Calculated properties

* CdSc3C in Pm-3m: SCAN (remark: doubtful) N(E) within ~0.4 eV of E_F 0.773 states/eV per atom
* Cd3S2Se in P-3m1, bismuth substitutional on sulfur, with 25% bismuth: LAK N(E) within ~0.4 eV of E_F 0.116 states/eV per atom
* Al2Mo in P4/mmm: r2SCAN+SOC N(E) within ~0.4 eV of E_F 0.402 states/eV per atom
* ordered Ge0.125Si0.875 in R3, neutral germanium vacancy, 32-atom simulation cell: PBEsol N(E) within ~0.4 eV of E_F 0.185 states/eV per atom
* Ti2CN in P-3m1, Hf substituting for Ti, 25% Hf: PBE N(E) within ~0.4 eV of E_F 0.343 states/eV per atom
* TiZrSi2Ge2 in P2, scandium substitutional on zirconium (next to 6 Ge and 4 Si), 1-in-4 replacement: PW91 N(E) within ~0.4 eV of E_F 0.385 states/eV per atom
* B1 aluminum arsenide, neutral arsenic vacancy, 54-atom simulation cell: optB88-vdW N(E) within ~0.4 eV of E_F 0.295 states/eV per atom
* CuAl2-type chromium diantimonide, neutral antimony on the chromium site, 24-atom simulation cell: PBE N(E) within ~0.4 eV of E_F 0.673 states/eV per atom, spin polarisation near the Fermi level 19.17 %, net magnetic moment of the simulation cell (spin only) 14.21 μB, largest single-site spin moment (m_max) 2.536 μB
* TaHfSe3Te in Pm, chlorine substitutional on selenium (site 4 of 6), 1-in-12 replacement: PBE+D3(BJ) N(E) within ~0.4 eV of E_F 0.447 states/eV per atom
* Hf2CS in R-3m, neutral sulfur vacancy, 28-atom simulation cell: PBE N(E) within ~0.4 eV of E_F 0.312 states/eV per atom
* BaHfAl4 in F-43m: AM05 N(E) within ~0.4 eV of E_F 0.605 states/eV per atom
* MoSi2C3 in P3m1, neutral carbon vacancy (site 5 of 6), 48-atom simulation cell: LDA N(E) within ~0.4 eV of E_F 0.262 states/eV per atom
* Al2NiNb in I-4m2, gallium substitutional on aluminum (site 2 of 2), 1-in-18 replacement: r2SCAN N(E) within ~0.4 eV of E_F 0.771 states/eV per atom
* ZnMg3N in R-3m, neutral nitrogen on the zinc site, 40-atom simulation cell: PBE (remark: doubtful) N(E) within ~0.4 eV of E_F 0.308 states/eV per atom
* Sn6As3I2Cl in C2/m, neutral iodine on the arsenic site (site 2 of 2), 36-atom simulation cell: PBEsol N(E) within ~0.4 eV of E_F 0.215 states/eV per atom
* Ga3PSb2 in P3m1, neutral gallium on the antimony site (site 2 of 2), 24-atom simulation cell: LDA (remark: doubtful) N(E) within ~0.4 eV of E_F 0.183 states/eV per atom
* TaSiC2 in P3m1, nitrogen substitutional on carbon (next to 3 Si and 1 Ta), 1-in-18 replacement: PBE (remark: doubtful) N(E) within ~0.4 eV of E_F 0.398 states/eV per atom
* GeGaSbTe4, tin substitutional on germanium in a sheet, 1-in-4 replacement: PBEsol N(E) within ~0.4 eV of E_F 0.413 states/eV per atom
* TiFe in Pm-3m, Ag substituting for Fe, 1 in 16: r2SCAN N(E) within ~0.4 eV of E_F 0.422 states/eV per atom
* W3Nb2 in I4/mmm, neutral tungsten on the niobium site, 25-atom simulation cell: LAK N(E) within ~0.4 eV of E_F 0.487 states/eV per atom
* Ru3Co in Pm-3m: r2SCAN N(E) within ~0.4 eV of E_F 1.097 states/eV per atom
* SnTiSe4 in P2/m: optB88-vdW N(E) within ~0.4 eV of E_F 0.352 states/eV per atom
* Ga2Cd in P-3m1, aluminum substitutional on gallium, 1-in-18 replacement: vdW-DF (remark: doubtful) N(E) within ~0.4 eV of E_F 0.348 states/eV per atom
* AlB2-type tantalum diboride, zirconium substitutional on tantalum, doped at 1 in 8, biaxially strained by +0.75% in the (0001) plane: PBEsol N(E) within ~0.4 eV of E_F 0.311 states/eV per atom
* Ru2LaRbO6 in P4/mmm, neutral oxygen vacancy (site 1 of 3), 30-atom simulation cell: PBE N(E) within ~0.4 eV of E_F 0.623 states/eV per atom, spin polarisation near the Fermi level -2.35 %
* Al3Cu2Co in P4/mmm, neutral aluminum vacancy (next to 6 Al and 8 Cu), 24-atom simulation cell: PBEsol N(E) within ~0.4 eV of E_F 0.347 states/eV per atom, spin polarisation near the Fermi level 1.44 %, net magnetic moment of the simulation cell (spin only) 1.889 μB, largest single-site spin moment (m_max) 0.518 μB
* VTiSrBaO6 in Pmmm: PBE N(E) within ~0.4 eV of E_F 0.238 states/eV per atom, spin polarisation near the Fermi level 69.46 %
* Ti5C2N3 in C2/m, phosphorus substitutional on carbon, 1-in-6 replacement: PBE N(E) within ~0.4 eV of E_F 0.361 states/eV per atom
* Zr2CS MAX phase in P63/mmc, N substituting for C, 1 in 8: r2SCAN N(E) within ~0.4 eV of E_F 0.230 states/eV per atom
* WNbTe4 in P-6m2: r2SCAN (remark: doubtful) N(E) within ~0.4 eV of E_F 0.431 states/eV per atom
* Cd2SnS2Se in I4mm, Ag substituting for Sn, 1 in 5: r2SCAN N(E) within ~0.4 eV of E_F 0.148 states/eV per atom
* B2 AlIr, neutral iridium on the aluminum site, 32-atom simulation cell: AM05 N(E) within ~0.4 eV of E_F 0.361 states/eV per atom